With r2SCAN, we obtain for MgZnSnO4 (space group Imma) (at 300 K) a 50% quantile of the κL-weighted phonon frequency distribution of 66 cm-1 and a 90% quantile of the κL-weighted phonon frequency distribution of 172 cm-1.